| Compound | Symmetry | Case | Theory | Result |
|---|---|---|---|---|
| Bi2Sb2Se3Te3 | Pm | sheet, 1 layer | PBE+D3(BJ) | calculated band gap 0.9 eV |
| TiTa3C4 | #47 | Hf_Ta (site 2 of 2), 1/12 substitution | r²SCAN | density of states within about 0.4 eV of the Fermi level 0.281 states/eV per atom |